Computed values

YF<sub>3</sub>(010) slab, top Y atom (originally bonded to 8 F) carrying 1 OCH3 (the surface has 1 F fewer), surface unit cell of 1.66 nm² by r²SCAN+rVV10 => Bader charge on Y 2.41 e, total net charge on the ligands (Bader) -0.73 e, outward shift of the Y atom 0.01 Å, shortest bond length between the Y atom and the surface 2.23 Å, number of bonds anchoring the yttrium atom to the surface that remain 7